Simulation summary

formula  space group  theory  result
TiTa4Se5S3  P63mc  r2SCAN+rVV10  calculated density 8.27 g/cc; decomposition energy (negative if stable) 6 meV per atom; atomization energy per atom 5.88 eV atom⁻¹; density of states at the Fermi level 0.32 per eV per atom
FeCo₄Ir  P6̄m2  r²SCAN  calculated density 11.36 g/cc; decomposition energy (negative if stable) 161 meV per atom; atomization energy per atom 5.03 eV atom⁻¹; density of states at the Fermi level 0.71 per eV per atom
LaPd₆Si₃  Pnma  r²SCAN  calculated density 8.76 g/cc; decomposition energy (negative if stable) 19 meV per atom; atomization energy per atom 5.05 eV atom⁻¹; density of states at the Fermi level 0.44 per eV per atom
AlSnTaO₆  P2  r2SCAN+rVV10  calculated density 7.35 g/cc; decomposition energy (negative if stable) 34 meV per atom; atomization energy per atom 6.42 eV atom⁻¹